Crystal & Symmetry & System & Method & Remark & Result \\
\hline
amorphous In-Ga oxide (In:Ga = 2:1) & - & O atom (bonded to 3 Ga; 2.63 Å from the defect) at interstitial H (charge -1; as H on metal; nearest metals Ga at 1.5 Å, In at 2.5 Å, Ga at 2.6 Å, Ga at 3.1 Å and In at 3.4 Å) & LAK on r²SCAN geometries & such values missed their lab check; a learned potential made the glass; usually not the lowest form at this charge; includes a lasting rearrangement of the glass & ¹⁷O quadrupolar coupling constant C_Q 5.13 MHz \\
ordered Hf₀.₅Zr₀.₅O₂ & Pc & Sr-on-Hf substitution next to a Ta-on-Hf substitution, polar orthorhombic phase, Hf and Zr in alternate (001) planes, charge -1, atom: Ta with 7 O at 1.86 to 2.25 Å, part of the defect & PBEsol ΔSCF on r²SCAN geometries & such values missed their lab check, which had only other elements; the frozen core may make Ta's shifts 10 to 20% too large & Ta 4f XPS chemical shift vs. Ta on the Hf site (q = +1) -0.42 eV \\
cubic Y2O3 & Ia-3 & Hf on Y's site next to interstitial H, charge +1, spin 1/2, on the Y site with 6 O at a mean 2.28 Å, about C1 symmetry, nucleus: Y with 6 O at 2.26 to 2.33 Å and 1 H at 2.41 Å, 2.41 Å from the atom with the most spin & DD-PBE0 on HSE06 geometries & this charge is never the stable one; the isotropic part lacks core polarization & isotropic part of the ⁸⁹Y hyperfine tensor 9.00 MHz; anisotropic ⁸⁹Y hyperfine parameter b (A∥ = a + 2b) -0.18 MHz \\
SiO2 on the polar faces of GaN & - & Si atom (bonded to 3 O at 1.58 to 1.60 Å and 1 F at 1.68 Å; bonded to the added F; 2.0 Å into the amorphous SiO2 from the interface at the Ga face (0001) of GaN) at an O vacancy with added F (charge 0; spin moment 1 μB; 1.0 Å into the amorphous SiO2 from the interface at the Ga face (0001) of GaN) in a stack & r²SCAN ΔSCF on HSE06 geometries & atoms' shifts narrowly missed their lab check; one small model of the interface; the mean of any spin-split line; the frozen core made Si's shifts 12% too large in test molecules & defect-induced shift in the Si 2p binding energy of the same atom 0.92 eV \\
tantalum nitride (TaN) & P6̄2m & interstitial I atom, I kicks out one N and occupies its site, HI and H₂ partial pressures of 1 bar each, neglecting compound formation & r2SCAN & not checked against measurements; the small cell strains the interstitial, raising its energy & log10 of the iodine solubility (atoms per host atom) at 100 °C -180.9; log10 of the iodine solubility (atoms per host atom) at 400 °C -102.8; log10 of the iodine solubility (atoms per host atom) at 800 °C -66.5 \\
Al(dmap)Cl adsorbed on Al-terminated Ni2Al3(10-11) & - & dmap: 1-dimethylamino-2-propoxide & RPBE//rev-vdW-DF2 & the same calculation in rev-vdW-DF2 missed its lab check & ΔEf relative to Al(s), CH₄(g), H₂O(g), NH₃(g), HCl(g) and H₂(g) 2.65 eV \\
3C-SiC (space group F-43m) with 1.56% of the C atoms replaced by Pb (7.6×10²⁰ cm⁻³) & - & periodic neutral impurities, r2SCAN lattice of the undoped host, spin-orbit coupling neglected & TASK on r²SCAN geometries & not checked against measurements & doping-induced shift of the lowest VBM-derived level -0.134 eV; lowest-sublevel spectral weight of the split valence band edge Ev 85 %; energy shift upon doping of the second-lowest component of the split valence band maximum 1.293 eV; SW of the 2nd-lowest VBM sublevel 11 % \\
zinc oxide (ZnO) & - & N-on-O substitution next to a S-on-O substitution, most stable configuration of each charge state & r2SCAN & not checked against measurements & P_min (q = +1, EF at VBM), lowest principal value of the elastic dipole tensor Pij (P > 0 for expansion) 5.4 eV; middle of the three eigenvalues of the elastic dipole P, charge state q = +1, Fermi level pinned at the VBM, P > 0 for expansion 17.2 eV; largest principal value of the elastic dipole tensor in charge state +1 with the Fermi level at the VBM (positive for lattice expansion) 17.9 eV \\
clean GaP(110) surface & - & etch step *GaCl + Cl2(g) → *GaCl-Cl + Cl (on 1 P), where Cl is shared with Ga (Cl2 splitting its Cl-Cl bond; once the site has reacted with 1 Cl2), in-plane cell area of 1.25 nm² & r²SCAN+rVV10 & - & zero-point energy correction to the adsorption energy prior to reaction 0.02 eV; zero-point energy correction to the reaction energy relative to the separated reactants 0.03 eV \\
elementary step MoO₂Br₂* + Zn* ⟶ MoO₂Br* + ZnBr* on Zn-precovered Mo(110) at 14.3 Zn per nm² & - & A = 1.12 nm² & RPBE//rev-vdW-DF2 & the clean surface's value is doubtful; the top lies below the separated reactants or products & TS energy shift, covered minus clean surface, gas-referenced 2.82 eV \\
reaction Al(hfac)(CH3)2* → Al(hfac)(CH3)* + CH3* on Al/Cu-terminated η2-CuAl(001) (axes b < c < a) & - & hfac: hexafluoroacetylacetonate & r²SCAN+rVV10//rev-vdW-DF2 & the same calculation in rev-vdW-DF2 missed its lab check & ETS − EIS, with the adsorbed reactant as initial state 0.59 eV; transition-state level on the energy profile, with the gas-phase reactant as zero -2.46 eV \\
4H-silicon carbide & - & Cl-on-C substitution next to an interstitial O atom, 4H polytype, charge +3, on the C site with 4 Si at 1.88 to 1.90 Å, atom: C with 1 O at 1.43 Å and 3 Si at 1.81 to 1.88 Å, 1.4 Å from the defect & r2SCAN & - & ground-state partial charge on carbon from Bader analysis -1.52 e; Bader charge difference Δq of C (defective minus pristine crystal) 1.21 e \\
amorphous In-Zn oxide (In:Zn = 1:2) & - & Zn atom (bonded to 4 O; 3.34 Å from the defect) at interstitial H (charge -1; as H on metal; nearest metals In at 1.8 Å, Zn at 1.9 Å, Zn at 2.1 Å, In at 2.9 Å and In at 2.9 Å) & LAK on r²SCAN geometries & such values missed their lab check; a learned potential made the glass; usually not the lowest form at this charge; the sign means little, as η is near 1 & ⁶⁷Zn NQCC (C_Q) 13.7 MHz \\
amorphous InGaZnO₄ with 6.9 OH/nm² & - & band of the umbrella of CH3 bonded to C (2 modes per cell) at the reacting site before the step O-AlMe(OiPr)* + H2O → O-Al(OH)(OiPr)* + CH4 (earlier: AlMe2(OiPr) monomer binds at O-H and loses Me as CH4), simulation cell of 1.2 nm² & r²SCAN+rVV10 & such values missed their lab check in r2SCAN+rVV10; one small patch, and a learned potential made the glass & intensity-weighted ⟨ν̃_harm⟩ 1390 cm^-1 \\
copper dialuminide (CuAl₂) & I4/mcm & Sc diffusion by exchange with a vacancy, at an Al lattice site with a paired Al vacancy, rich limits bounded by the pure elements or by spontaneously forming vacancies, no competing compounds included & optB86b-vdW on r²SCAN geometries & the same calculation in r2SCAN missed its lab check; an upper bound; diffusion in real samples may be far faster & Q with thermal equilibrium vacancies (Cu-rich limit) 1.66 eV; Q with thermal equilibrium vacancies (Al-rich limit) 1.90 eV \\
the reaction H2O2* → OOH* + H* on Rh(111) precovered with 1.3 hfac per nm² & - & 1.57 nm² cell, hfac: hexafluoroacetylacetonate & harmonic transition-state theory on RPBE//rev-vdW-DF2 & an adsorbed state may be short-lived; only an estimate, as no saddle converged; may be too fast, as any rise to the separated fragments isn't counted; a reactant or product has no intact minimum & log10 of the forward rate constant in s⁻¹ at 200 °C 2.5; log10 of the forward rate constant in s⁻¹ at 300 °C 4.1; log10 of the forward rate constant in s⁻¹ at 400 °C 5.3 \\
α-Al2O3 & R-3c & N on O's site next to Zr on Al's site, charge -1, spin 1/2, about C1 symmetry, nucleus: N with 3 Al at 1.83 to 1.92 Å and 1 Zr at 2.06 Å, part of the defect, 2.06 Å from the atom with the most spin & DD-PBE0 on HSE06 geometries & - & isotropic ¹⁴N hfcc -1.64 MHz; axial part b of the ¹⁴N hyperfine interaction (A∥ = a_iso + 2b) 0.26 MHz; ¹⁴N quadrupole coupling constant e²qQ/h -1.36 MHz; N↑ − N↓ in the atom's Voronoi cell -0.003 electrons \\
reaction Rh(CH2CHCH2)(CO)2* → Rh(CH2CHCH2)(CO)* + CO* on Si-terminated MnP-type RhSi(011) (axes b < a < c) precovered with 12.6 H per nm² & - & A = 1.58 nm² & rev-vdW-DF2 & this method missed its lab check on clean surfaces' barriers; the surface itself rearranges; the layer rearranges into a higher form than its reference, and a lower one may exist; no saddle was found on the path; the clean surface's value is doubtful & shift in the gas-referenced energy maximum of the proposed path relative to the clean surface 1.77 eV \\
cadmium telluride (CdTe) & - & Te vacancy defect, q = +2 & r2SCAN & such values missed their lab check, which had only other elements & initial-state EB(defective) − EB(pristine) for Cd 3d, averaged over 4 atoms 3.6 Å from the defect center 0.87 eV; initial-state EB(defective) − EB(pristine) for Te 3d, averaged over 12 atoms 4.7 Å from the defect center 0.58 eV \\
gaseous Mn(OH)(hfac) & - & name: (hexafluoroacetylacetonato)(hydroxo)manganese & binary-encounter-Bethe (BEB) theory on Hartree-Fock orbitals with an ωB97M-V threshold & not checked against measurements & electron collisional ionisation rate coefficient in a Maxwellian plasma with kT_e = 2 eV 1.5e-16 m³/s; electron collisional ionisation rate coefficient in a Maxwellian plasma with kT_e = 3 eV 1.4e-15 m³/s; electron collisional ionisation rate coefficient in a Maxwellian plasma with kT_e = 5 eV 1.2e-14 m³/s; electron collisional ionisation rate coefficient in a Maxwellian plasma with kT_e = 10 eV 8.2e-14 m³/s \\
regular O atom (as a self-trapping site) near the interface of amorphous HfO2 on amorphous In3GaZn2O8 & - & layer: amorphous In₃GaZn₂O₈, distance from interface 1: 1.3 Å, bonded atoms: 1 Hf + 2 In & HSE06 & one site in one model; one charge is only metastable; the glass itself may hold the carrier; this method missed its lab check & Fermi level above the amorphous In₃GaZn₂O₈ VBM at which charge states +1 and 0 have equal formation energy -0.07 eV; Ec − E(+1/0), amorphous In₃GaZn₂O₈ 2.33 eV; Fermi level above the amorphous HfO₂ VBM at which charge states +1 and 0 have equal formation energy 0.30 eV; Ec − E(+1/0), amorphous HfO₂ 5.26 eV \\
Ru(0001) slab with an ordered (2×2) overlayer of O adatoms in threefold hcp positions (¼ monolayer) & - & C atom (bonded to 3 H and N; C-N 1.46 Å) of intact adsorbed Hf(NEtMe)4, surface coverage 0.57 nm⁻² & r²SCAN+rVV10 & - & d_C-H 1.10 Å; height above the topmost non-hydrogen atom of the adsorbate-free surface 4.7 Å \\
(Mg, Nb) co-doped monoclinic HfO₂ (P21/c) with 3.12% Mg and 6.25% Nb on the cation sites & - & fully relaxed, single Hf₂₉Nb₂MgO₆₄ SQS & PBEsol & not checked against measurements & smallest pseudocubic lattice constant 5.084 Å; median of the three pseudocubic lattice parameters 5.163 Å; longest pseudocubic axis 5.264 Å \\
clean (111) surface of copper & - & C atom (bonded to O and 2 C; one of 2 alike) of intact adsorbed 2,2,6,6-tetramethyl-3,5-heptanedione (enol), surface coverage 0.67 nm⁻² & PBEsol ΔSCF on r²SCAN+rVV10 geometries & not checked against measurements & core-level C 1s binding-energy shift (relative to C bonded to O and 2 C in gaseous Hthd, a mean over 2 such atoms, after adding the adsorbate-free surface's work function) -1.51 eV \\